Computed values

reaction Rh(EtCp)(CO)2(g) + 2 N2O(g) → Rh(s) + cyclo[C(CHCH3)CHCHCHCH](g) + 2 CO2(g) + 1/2 H2(g) + 2 N2(g)
functional: ωB97M-V with measured sublimation enthalpies
remark: this method missed its lab check
enthalpy change of the reaction at 298 K: -6.19 eV

the reaction Mo((CH3)3CN)2Cl2(g) + 2/3 BH3(g) → Mo(s) + 2 CH3C(CH2)CH3(g) + 2/3 BCl3(g) + 2 H2(g) + N2(g)
functional: ωB97M(2) with measured sublimation enthalpies
remark: the same calculation in ωB97M-V missed its lab check
enthalpy change of the reaction at 298 K: 0.25 eV

reaction Ru(PhEt)(chd)(g) + 14 HCOOH(g) → Ru(s) + 28 CO(g) + 23 H2(g), PhEt: ethylbenzene, chd: 1,3-cyclohexadiene
functional: ωB97M-V with measured sublimation enthalpies
remark: this method missed its lab check
enthalpy change of the reaction at 298 K: 21.80 eV

reaction IrCp(CO)2(g) + 1/2 chd(g) → Ir(s) + 1/2 C6H6(g) + CpH(g) + 2 CO(g), chd: 1,3-cyclohexadiene
functional: CCSD(T) with measured sublimation enthalpies
enthalpy change of the reaction at 298 K: 0.85 eV

reaction MoCl5(g) + Si2Cl6(g) + 11/2 H2(g) → MoSi2(s) + 11 HCl(g)
functional: ωB97M(2) with measured sublimation enthalpies and rev-vdW-DF2's formation energy of the solid
remark: the same calculation in ωB97M-V missed its lab check
enthalpy change of the reaction at 298 K: 2.11 eV

the reaction WCl6(g) + 10 SiH3Cl(g) → WSi2(s) + 8 SiCl2(g) + 15 H2(g)
functional: ωB97M(2) with measured sublimation enthalpies and rev-vdW-DF2's formation energy of the solid
remark: the same calculation in ωB97M-V missed its lab check
enthalpy change of the reaction at 298 K: 6.10 eV

reaction Ti(N(CH3)2)4(g) + 13 AlH(CH3)2(g) → Al3Ti(s) + 4 Al(N(CH3)2)(CH3)2(g) + 6 Al(CH3)3(g) + 13/2 H2(g)
functional: CCSD(T) with measured sublimation enthalpies and rev-vdW-DF2's formation energy of the solid
enthalpy change of the reaction at 298 K: -7.32 eV

reaction Cu(hfac)(vtms)(g) + 3 Al(C2H5)3(g) → CuAl2(s) + Al(C2H5)2(hfac)(g) + vtms(g) + 7 C2H4(g) + 7/2 H2(g), hfac: hexafluoroacetylacetonate, vtms: vinyltrimethylsilane, SiC5H12
functional: ωB97M-V with measured sublimation enthalpies and rev-vdW-DF2's formation energy of the solid
remark: this method missed its lab check
enthalpy change of the reaction at 298 K: 3.28 eV

reaction 2 Ni(CH2CHCH2)Cp(g) + SiH4(g) → Ni2Si(s) + 2 CpH(g) + 2 CH3CHCH2(g)
functional: ωB97M-V with measured sublimation enthalpies and rev-vdW-DF2's formation energy of the solid
remark: this method missed its lab check
enthalpy change of the reaction at 298 K: -4.94 eV

reaction 3 Rh(Me-amd)(CO)2(g) + 4 SiH3N(CH3)2(g) → Rh3Si4(s) + 3 CH3NCCH2(g) + 4 CH3NCH2(g) + 3 HCN(g) + 6 CO(g) + 25/2 H2(g), Me-amd: N,N'-dimethylacetamidinate
functional: ωB97M(2) with measured sublimation enthalpies and rev-vdW-DF2's formation energy of the solid
remark: the same calculation in ωB97M-V missed its lab check
enthalpy change of the reaction at 298 K: 10.90 eV

reaction Ta((CH3)3CN)(N(CH3)2)3(g) + 3 SiH2Cl2(g) → TaSi2(s) + CH3C(CH2)CH3(g) + 2 CH3NCH2(g) + SiCl2(g) + 2 HCN(g) + 9/2 H2(g) + 4 HCl(g)
functional: ωB97M(2) with measured sublimation enthalpies and rev-vdW-DF2's formation energy of the solid
remark: the same calculation in ωB97M-V missed its lab check
enthalpy change of the reaction at 298 K: 10.21 eV

reaction TiBr4(gas) + 2 SiH4(gas) ⟶ TiSi2(solid) + 2 H2(gas) + 4 HBr(gas)
functional: ωB97M(2) with measured sublimation enthalpies and rev-vdW-DF2's formation energy of the solid
remark: the same calculation in ωB97M-V missed its lab check
enthalpy change of the reaction at 298 K: 2.33 eV